Simulation summary

Task: estimate the PBEsol + Landauer transport result for H at the Σ13 (510)[001] symmetric tilt grain boundary in bcc W (interstitial, 1.3 solute atoms per nm²) (remark: the same calculation in r2SCAN missed its lab check on pure metals' clean boundaries; may not be converged).
Answer: ΔγGB (specific resistance change from the clean GB) -0.045 fΩ m², resistance–area product (RA) 0.709 fΩ m², mean electron reflection probability 40.5 % and area-normalized Landauer conductance 0.5717 ×10¹⁵ S/m²